r²SCAN+rVV10 run on clean Si(111)-2×2 with adatoms, band of the scissor of SiH2 bonded to C and Si (one mode per cell) at the reacting site after the step SiH3CH3(g) → SiH2CH3* + H* (at an adatom and the nearest rest atom (bare Si and bare Si)), supercell cross-section 1.5 nm² (remark: the product may have lower forms) finished: ω_harm = 931 1/cm, harmonic frequency ω of the deuterated analog (D for H) = 687 1/cm